Calculated properties

Q: What does r2SCAN+rVV10 give for the CHF3/TiN(100) adsorption system with a bare substrate (coverage 0.86 per nm², intact) (remark: this method missed its lab check; the program warned about an electronic state)?
A: The adsorption energy (negative if bound) is -0.43 eV.

Task: estimate the RPBE//rev-vdW-DF2 result for Al(iPr-amd)I2 adsorbed on Al/Co-terminated CoAl(110) (iPr-amd: N,N'-diisopropylacetamidinate) (remark: the same calculation in rev-vdW-DF2 missed its lab check; an adsorbate has partly split).
Answer: adsorption energy (negative if bound) -1.48 eV and formation energy (against Al(s), CH4(g), NH3(g), HI(g) and H2(g)) 3.71 eV

Task: estimate the rev-vdW-DF2//r2SCAN+rVV10 result for pyridine adsorbed on 4H-SiC(0001), with one H on each top Si atom (coverage 1.02 per nm², intact) (remark: not checked against measurements).
Answer: adsorption energy (negative if bound) -0.33 eV

Q: What does optB88-vdW//rev-vdW-DF2 give for RhCl(PF3)2 adsorbed on Rh(211) (remark: the same calculation in rev-vdW-DF2 missed its lab check; a bond is so stretched that an adsorbate may be little more than its pieces; some starts fell apart, so it may be short-lived)?
A: The adsorption energy (negative if bound) is -4.23 eV and the formation energy (against Rh(s), HCl(g), HF(g), PH3(g) and H2(g)) is -7.24 eV.

Q: What does r2SCAN+rVV10//rev-vdW-DF2 give for I2* on Si-terminated NbSi2(10-12) (remark: the same calculation in rev-vdW-DF2 missed its lab check; some starts fell apart, so it may be short-lived)?
A: The adsorption energy (negative if bound) is -0.73 eV and the formation energy (against HI(g) and H2(g)) is -0.63 eV.

Task: estimate the RPBE//rev-vdW-DF2 result for MoO2Cl2 on Si-terminated tetragonal MoSi2(112) with 16.9 preadsorbed Si atoms/nm² (1.24 nm² cell) (remark: the same calculation in rev-vdW-DF2 missed its lab check on clean surfaces; the surface itself rearranges; the layer rearranges into a lower form than its reference; the layer has a lower arrangement that the search missed).
Answer: adsorption energy (negative if bound) -0.96 eV

Q: What does RPBE-D3//r2SCAN+rVV10 give for Zr(NEtMe)4 adsorbed on fluorinated wurtzite ZnO(10-10), with 11.9 F per nm² (coverage 0.50 per nm², intact) (remark: not checked against measurements; the surface is metastable, as it has a lower form; a bond of the surface opens)?
A: The adsorption energy (negative if bound) is -2.54 eV.

Q: What does r2SCAN+rVV10//rev-vdW-DF2 give for CH3CH2CH2CH3* on Si-terminated CoSi2(111) (remark: the same calculation in rev-vdW-DF2 missed its lab check)?
A: The adsorption energy (negative if bound) is -0.37 eV and the formation energy (against CH4(g) and H2(g)) is 1.84 eV.

Task: estimate the r2SCAN+rVV10 result for WF6 adsorbed on α-quartz SiO2(0001) with 9.7 geminal silanols per nm² (coverage 0.70 per nm², intact) (remark: this method missed its lab check).
Answer: adsorption energy (negative if bound) -0.34 eV

Task: estimate the RPBE-D3//r2SCAN+rVV10 result for GeH4 adsorbed on the clean anatase TiO2(101) surface (coverage 0.86 per nm², intact) (remark: not checked against measurements).
Answer: adsorption energy (negative if bound) -0.36 eV

Q: What does optB88-vdW//rev-vdW-DF2 give for NH3 adsorbed on O-precovered Ru(0001) with 11.8 O atoms per nm² (1.02 nm² cell) (remark: the same calculation in rev-vdW-DF2 missed its lab check on clean surfaces)?
A: The adsorption energy (negative if bound) is -1.68 eV and the change in adsorption energy from the clean surface (positive if weaker) is -0.52 eV.

Task: estimate the r2SCAN+rVV10 result for TiCl4 adsorbed on fluorinated monoclinic HfO2(001), with 7.6 bridging F per nm² (coverage 0.95 per nm², intact) (remark: not checked against measurements; one of several forms of this termination; the surface is metastable, as it has a lower form).
Answer: adsorption energy (negative if bound) -2.08 eV